PBE gives InAl3P2As2 (Pmm2) an electron effective mass m* of 0.31 mₑ.
PBE gives the scandium bismuth aluminum oxide Sc₂BiAlO₆ (R3) an electron effective mass m* of 0.90 mₑ.
PW91 predicts that cubic perovskite RbZnF3 (Pm-3m) (+0.5% biaxial strain in the (111) plane) has an electron effective mass m* of 0.42 mₑ.
PBEsol predicts that a two-dimensional structure of platinum(IV) selenide has an electron effective mass m* of 0.28 mₑ.
GFN1-xTB (tight binding) gives TiSi₄C₅ (R3m) an electron effective mass m* of 1.73 mₑ.
revPBE gives Cd₂SnGeO₆ (R3) an electron effective mass m* of 0.15 mₑ.
WC gives BaCaTi2O6 (P4/mmm) (on the lattice of BaSrTi2O6) an electron effective mass m* of 0.56 mₑ.
PBEsol gives Si₂CN₄ (Aea2) (+2% biaxial strain in the (001) plane, other dimensions held) (remark: doubtful) an electron effective mass m* of 1.04 mₑ.